{"compound": "orthorhombic ZrMnSi", "space_group": "Pnma", "method": "r²SCAN", "average 400–700 nm optical absorption per particle volume for a small spherical nanoparticle in water [μm² per μm³]": 14.0}
{"compound": "Rh2MnAl", "space_group": "Fm-3m", "method": "r²SCAN", "average 400–700 nm optical absorption per particle volume for a small spherical nanoparticle in water [μm² per μm³]": 14.6}